DFT results

Crystal  Symmetry  System  Functional  net spin moment [μ_B/atom]
MnAl₂Ge  -  (001) surface slab, approximately 8 Å thick, indexed in the unit cell of the ordered structure  DFT (LDA)  0.00
Mn3Ni  I4/mmm  (100) surface, 3.5 Å film  DFT-HSE06  3.44